Simulation summary

(0001)-oriented La₂Se₃ surface (R3̄c), 6.5 Å thick film | DFT-HSE06 | surface energy γ 0.65 J/m²
(110)-oriented OsSbTe surface (P2₁/c), 8.9 Å thick film | PET-OMat-S (machine-learned potential) | surface energy γ 1.35 J/m²
(112̄0)-oriented AsC₂GaTi₄ surface (P6̄m2), 7.7 Å thick film | GAM (remark: doubtful: it includes the strain energy of another functional's geometry) | surface energy γ 2.13 J/m²
Ta2NbC3 (Cmcm), (001) surface, 6.7 Å film | DFT-PBEsol | surface energy γ 1.80 J/m²